Simulation summary

According to HSE06, SrLaPSe (R3m) has a calculated VBM–CBM gap of 1.57 eV.

At the r²SCAN+rVV10 level, Ba8RhAs3Cl4 (R-3m) shows a calculated VBM–CBM gap of 1.61 eV.

According to r2SCAN, Sc2Pd6B (R-3m) has a calculated VBM–CBM gap of 0.00 eV.

According to GW (G₀W₀@r²SCAN), rhombohedral bismuth ferrite has a calculated VBM–CBM gap of 2.86 eV.

At the r2SCAN level, TmSeF (Pnma) (remark: 4f levels left out) shows a calculated VBM–CBM gap of 3.29 eV.

According to HSE06, Mg4GeS6 (Cc) has a calculated VBM–CBM gap of 3.18 eV.

According to HSE06, MnGaAlSe4 (I-4) has a calculated VBM–CBM gap of 3.11 eV.

According to r2SCAN, CaAlTeO6 (P-31c) has a calculated VBM–CBM gap of 0.00 eV.

At the HSE06 level, Sr2MnHfO6 (C2/m) shows a calculated VBM–CBM gap of 3.48 eV.

At the r²SCAN+U level, Li2Al2CrSbO8 (Cm) shows a calculated VBM–CBM gap of 3.05 eV.

According to HSE06, Cs2PuO2Br4 (C2/m) has a calculated VBM–CBM gap of 1.96 eV.

According to HSE06, TlLaI (P-3m1) has a calculated VBM–CBM gap of 0.52 eV.